YAuAgIn, (110) surface slab, thickness of about 10 Å, with substitution of the outermost Ag by Cu by vdW-DF-C09 -> N(E) within ~0.2 eV of EF 0.497 states/eV per atom
CaMg4Pd2 in P42/mnm, (001) surface, 11.0 Å film by DFT (LDA) -> N(E) within ~0.2 eV of EF 0.502 states/eV per atom
hexagonal La3FeAl3Si2 in P-62m, (10-10) surface plane, thickness t = 18.3 Å by HISS -> N(E) within ~0.2 eV of EF 0.251 states/eV per atom
orthorhombic Ba2IrPdIn4 in Amm2, (010) surface plane, thickness t = 11.3 Å by DFT-HSE06 -> N(E) within ~0.2 eV of EF 0.496 states/eV per atom
hexagonal Mn5Co in P-62m, (10-10) surface plane, thickness t = 7.4 Å by DFT-PBEsol (remark: doubtful) -> N(E) within ~0.2 eV of EF 1.011 states/eV per atom, spin polarisation of the electronic states near the Fermi level 10.99 %, largest local magnetic moment (spin contribution) 3.303 μB
tetragonal Ta2AuAl in P4/mmm by WC -> N(E) within ~0.2 eV of EF 0.530 states/eV per atom, mean Fermi velocity ⟨vF⟩ 4.119 10⁵ m/s
Y2IrSi in Amm2 by DFT-HSE06 -> N(E) within ~0.2 eV of EF 0.518 states/eV per atom, mean Fermi velocity ⟨vF⟩ 3.887 10⁵ m/s
SrMnSi, (100) film, about 10 Å thick (on the ordered crystal's own axes) by optPBE-vdW -> N(E) within ~0.2 eV of EF 0.672 states/eV per atom, spin polarisation of the electronic states near the Fermi level -20.96 %, largest local magnetic moment (spin contribution) 2.459 μB